Simulation summary

We ran PBEsol on BaAs3 [C2/m] (-1% uniaxial strain along [001]) and found that its calculated E_gap is 0.00 eV. When cubic Pb3Se4Zn [P-43m] is calculated with r2SCAN, the formation energy is -0.48 eV per atom.